Calculated properties

When a (001)-oriented surface of monoclinic AgLiF₄ (space group P2₁/c, #14) is calculated with r²SCAN+rVV10, the semilocal electron affinity is 7.12 eV and the semilocal ionisation energy is 8.70 eV.

We ran r²SCAN+rVV10 on a (001)-oriented surface of monoclinic Ge₄Se₇F₂ (space group C2, #5) and found that its semilocal electron affinity is 5.36 eV and its semilocal ionisation energy is 7.26 eV.

When a (201̄)-oriented surface of monoclinic HfCdY₂Rb₄O₈ (space group C2/m, #12) is calculated with r²SCAN+rVV10 (remark: about 2.6 eV less on a face of like energy), the semilocal electron affinity is 0.27 eV and the semilocal ionisation energy is 3.78 eV.

We ran r²SCAN+rVV10 on a (011)-oriented surface of orthorhombic Fe₂SrOS₂ (space group Pmmn, #59) and found that its semilocal electron affinity is 3.56 eV and its semilocal ionisation energy is 4.03 eV.